Compound & System & Functional & Remark & O 1s BE shift (initial state only) vs. mean O BE of the defect-free film [eV] & O 1s binding energy shift in the initial-state approximation, relative to the same atom without the defect [eV] \\
\hline
InGaZnO4 in a low-density amorphous state at 5.24 g/cm³ & O atom (bonded to 2 In and 2 Zn; 2.87 Å from the defect) at an O vacancy holding one H (charge +1; as H on metal; the missing O was bonded to 2 In and 1 Zn; nearest metals In at 2.0 Å, In at 2.1 Å, Zn at 2.2 Å, Zn at 3.1 Å and Ga at 3.2 Å) & DFT (r2SCAN) & not checked against measurements; a learned potential made the glass; without the cell's charged background, about 0.2 eV higher per unit of positive charge; with the core hole its sign may differ & -0.05 & 0.24 \\